Computed values

HSE predicts that a tetragonal Ni4LaGe2(101) slab in #140 (7.8 Å thin film) (remark: doubtful: it includes the strain energy of another functional's geometry) has a surface energy of 1.49 J/m2. SG4 predicts that a cubic NH4At(110) slab in #215 (12.3 Å thin film) (remark: doubtful: it includes the strain energy of another functional's geometry) has a surface energy of 0.12 J/m2.